{"formula": "tetragonal TiV₄MnRu₂", "sg": "P4/mmm", "case": "(112) surface plane", "xc": "DFT-r2SCAN", "γ_surf [J m⁻²]": 2.90}
{"formula": "Ruddlesden–Popper Cs2SnI2Cl2", "sg": "I4/mmm", "case": "(110) surface", "xc": "r2SCAN+rVV10", "γ_surf [J m⁻²]": 0.15}
{"formula": "La3GaN", "sg": "Cmcm", "case": "(011) surface", "xc": "DFT-r2SCAN", "γ_surf [J m⁻²]": 0.77}
{"formula": "W3ReGa2C", "sg": "Fd-3m", "case": "(311) surface", "xc": "DFT-PBEsol", "γ_surf [J m⁻²]": 2.20}